First-principles data

1. clean W(110) surface, reaction Mo(NtBu)2(NMe2)2 → Mo(NtBu)2(NMe2)* + NMe2* (Mo(NtBu)2(NMe2)2 = bis(tert-butylimido)bis(dimethylamido)molybdenum) at a full inhibitor layer of pyridine (bound by pyridine → C5H4N* + ½ H2; 4.7 per nm²), slab cell with a surface area of 1.48 nm²: optB88-vdW//r2SCAN+rVV10 (remark: not checked against measurements; a structure isn't fully relaxed; from a constrained structure, not a true saddle) energy of the transition state with respect to the separated reactants 6.67 eV, activation barrier from the adsorbed state 7.64 eV, inhibitor-induced shift in transition-state energy (inhibited minus uninhibited surface, each at its best site) 11.47 eV
2. non-crystalline In–Ga–Zn oxide with [In]:[Ga]:[Zn] = 1:3:6, Zn atom (bonded to 3 O; to 4 O without the defect; 2.43 Å from the defect) at an O vacancy holding one H (charge +1; as H on metal; the missing O was bonded to 1 In and 2 Zn; nearest metals Zn at 1.9 Å, In at 2.1 Å, Zn at 2.4 Å, Zn at 3.0 Å and Zn at 3.0 Å): LAK on r2SCAN geometries (remark: such values missed their lab check; a learned potential made the glass) zinc-67 quadrupolar coupling C_Q 57.5 MHz
3. tungsten disilicide (I4/mmm), C11b-type, stress-relaxed [001] tensile test, constant hydrostatic P = 8 GPa, stress and strain referenced to the unstretched crystal at P: GGA-PBEsol (remark: past the first instability in r2SCAN) true stress at 10% elongation 36.5 GPa, true stress at 12.5% elongation 40.0 GPa, true stress at 15% elongation 41.9 GPa, true stress at 17.5% elongation 42.9 GPa, true stress at 20% elongation 42.9 GPa, true stress at 22.5% elongation 42.2 GPa
4. gas-phase reaction Ge(OiPr)2 → GeH(OiPr) + Me2CO: PBE0-D3(BJ) (remark: not checked against measurements; the saddle lies below the separated products) one-step activation enthalpy at 298 K 120.2 kJ/mol, entropy of activation at 298 K and 1 bar (one step) -6 J/(mol K)
5. polar o-phase (Pca21) ZrO2 (011) film with 12 layers of metal ions and vacuum on both sides, polar axis along c, 3 H2O adsorbed on each surface and 1 H⁺ transferred from the positive to the negative surface per 38 Å² cell: r2SCAN on r2SCAN+rVV10 geometries (remark: not checked against measurements) γ_surf (mean of both faces, relative to the crystal and free H2O at 0 K) -0.13 J/m^2, E − E_ref (ref.: bulk monoclinic P21/c with isolated H2O at 0 K) 24.7 meV per cation, bulk energy difference ΔE, parent phase minus monoclinic (P21/c) phase 50.0 meV per cation
6. Al5Mo (R-3c): RPBE + Boltzmann transport (remark: the same calculation in r2SCAN missed its lab check) a-axis phonon-limited resistivity at 373 K 28.7 μΩ·cm, c-axis phonon-limited resistivity at 373 K 28.6 μΩ·cm, directionally averaged electron-phonon resistivity at 373 K 28.7 μΩ·cm
7. zirconium trialuminide (I4/mmm), Ru-for-Al substitution (Ru_Al), Al 4c site, D0_23 structure: LAK + defect scattering theory (remark: not checked against measurements) direction-averaged residual resistivity per atomic percent in the dilute limit 48.8 μΩ cm per at.%
8. perovskite polymorph of SrHfO3, Pnma phase, (110) film biaxially strained by -2%, pseudocubic setting with a ≤ b: r2SCAN+rVV10 (remark: this method missed its lab check; r2SCAN+rVV10 missed a lab check of how strain shifts anatase's soft mode) ω_soft (E ∥ a) 181 cm^-1, soft-mode wavenumber along b 181 cm^-1, wavenumber of the soft transverse optical phonon polarised along c 146 cm^-1, fraction of the a-axis ionic permittivity due to the soft mode 0.14, ratio of the soft-mode dielectric strength to the ionic permittivity along b 0.14, soft-mode fraction of the ionic dielectric constant along c 0.17
9. rock salt AlN with Zn on 25% of the cation sites and W on 8.33% of the cation sites, stress-free, one quasi-random Al32Zn12W4N48 cell: r2SCAN+rVV10 (remark: the same calculation in HSE06 missed its lab check) computed band-gap energy (counting any defect levels) 1.16 eV
10. the reaction RhCl(CO)* → RhCl* + CO* on Al/Rh-terminated RhAl(110): rev-vdW-DF2 (remark: this method missed its lab check) E_a from the adsorbed reactant 0.88 eV
11. otherwise H-covered Si(001)-2×1, reaction AlCl3(g) → AlCl2* + Cl* (dissociative adsorption) at the two atoms of one dimer (bare Si and bare Si), 2.36 nm² cell: HSE06-D3(BJ)//r2SCAN+rVV10 (remark: not checked against measurements) binding energy of the reactant to the surface (negative if bound) -2.50 eV, reaction energy ΔE (separated reactants → product) -2.36 eV
12. AlH(N(CH3)2)2 adsorbate on the Al/Co-terminated CoAl(110) slab: rev-vdW-DF2 (remark: this method missed its lab check; some starts fell apart, so it may be short-lived) binding energy to the surface (negative if bound) -3.30 eV, ΔE_f [Al(s), CH4(g), NH3(g), H2(g) reference] 0.35 eV
13. clean TiSi2(001) with the C54 structure, reaction [C4H9O3P]H* + Hf(NMe2)4 → [C4H9O3P]Hf(NMe2)3* + HNMe2 (Hf(NMe2)4 = tetrakis(dimethylamido)hafnium) at a full inhibitor layer of butylphosphonic acid (bound by BuPO3H2 → PC4H10O3* + H*; 3.8 per nm²), less one molecule per cell,, lateral cell area 1.57 nm², under 10 Pa of gas: transition-state theory on rev-vdW-DF2//r2SCAN+rVV10 (remark: not checked against measurements; from a constrained structure, not a true saddle; the slab has a lower form; the true top may be higher; with estimated vibrations) Arrhenius activation energy of the reaction from the adsorbed state at 250 °C 0.39 eV, log10 of the forward rate constant from the adsorbed state (s⁻¹) at 250 °C 4.4, log10 γ (γ = reaction probability per collision) at 250 °C -9.0
14. dissociation of adsorbed CH3CHCHC into CH2CHCHC* and H* on Al-terminated θ-CuAl2(001): optB88-vdW//rev-vdW-DF2 (remark: the same calculation in rev-vdW-DF2 missed its lab check) E_a from the adsorbed reactant 1.18 eV
15. low-density amorphous InGaZnO4 (5.24 g/cm³), O atom (bonded to 2 In and 1 Zn at 1.88 to 2.12 Å), pristine, quenched model 1: r2SCAN meta-GGA (remark: such values missed their lab check; a learned potential made the glass) ¹⁷O quadrupole coupling C_Q (eQV_zz/h) 3.95 MHz, EFG asymmetry parameter η 0.43
16. wurtzite aluminum nitride, C-for-Al substitution (C_Al), charge state -1, off-center C, free-carrier scattering neglected, defect concentration 1×10²⁰ cm⁻³, directionally averaged: PBEsol (partly with r2SCAN force constants) + T-matrix and Boltzmann transport (remark: the same calculation in r2SCAN missed its lab check on dopants that give free carriers) lattice thermal conductivity at 300 K with defect scattering from the mass difference only 272 W m⁻¹ K⁻¹